Compound; Space group; Method; Formation energy [eV/atom]
CsCrCl3; Pm-3m; DFT (PBE); -1.43